Calculated properties

cubic perovskite KSnI3; TASK; calculated band gap Eg 0.9 eV
spinel CdAl2O4, -0.8% [001] uniaxial strain; DFT (LDA); calculated band gap Eg 2.8 eV
InAl2N3 (Cm), biaxially strained by +2.4% in the (010) plane, cell otherwise fixed; PBE0@PBE; calculated band gap Eg 3.0 eV
Li2TaNbO6 (R3); DFT (r2SCAN); calculated band gap Eg 4.6 eV
ScGeBi3Se7 (P3m1), +5.4% shear, axes [0001] and [11-20]; HSEsol; calculated band gap Eg 1.0 eV
Ba2TaSnO6 (P4/mmm); DFT-PBEsol; calculated band gap Eg 0.0 eV
Ba2CdHgSe4 (Pmn21); HSE06@PBE; calculated band gap Eg 1.8 eV
Sr2ZrHfO6 (Amm2), at 6 GPa; AM05; calculated band gap Eg 3.5 eV
LaTaO4 (P-4m2); hybrid DFT (HSE06); calculated band gap Eg 3.5 eV
SbSBr (Pnma), on the lattice of SbSI; r2SCAN+D3(BJ); calculated band gap Eg 2.0 eV [measured: unstrained SbSBr (Pnma): band gap = 2.2 eV (single crystal, photoconductivity spectrum)]
CuAu-ordered Ga0.5Al0.5N; WC; calculated band gap Eg 2.8 eV
Hf3TiO8 (P-4m2), on the lattice of Hf3ZrO8; r2SCAN0; calculated band gap Eg 4.8 eV